Simulation summary

Formula	Symmetry	Functional	Result
Mg2BiN	R-3m, No. 166	r2SCAN	unscreened plasma energy of the conduction electrons 6.16 eV; lowest unscreened intraband plasma energy over electric-field directions 0.35 eV; lowest-energy plasmon 2.20 eV; interband threshold energy Eib 0.76 eV; photon-energy span of the clear window above the plasmon 0.00 eV; opaque-surface solar absorptance α_sol 42 %
NdCo4B	P6/mmm, No. 191	r2SCAN	neodymium 5d density of states at the Fermi energy per eV per neodymium atom 0.33; cobalt 3d density of states at the Fermi energy per eV per cobalt atom 0.56; boron 2p density of states at the Fermi energy per eV per boron atom 0.21